1. tin silicide (SnSi₁₅) in Cm, No. 8, neutral Si vacancy (site 11 of 15), 48-atom supercell, Sn-rich conditions: PBEsol (remark: doubtful) E_f 1.12 eV
2. lanthanum rhodium telluride (La₆RhTe₂) in P6̄2m, No. 189, substitutional Br impurity at the Te site, dopant: Br, 16.7%: mBEEF density of electronic states g(E) within roughly 0.4 eV on either side of the Fermi level 1.004 states/eV per atom
3. RuNi₂Cu₂Al₅ intermetallic, (110)-cut slab, ~8 Å thick, indexed on the ordered crystal's axes, outermost Al replaced by Pt: HSE06 theoretical band gap 0.00 eV
4. AlSiO3 in P-31m: LDA formation energy from the elements -3.02 eV per atom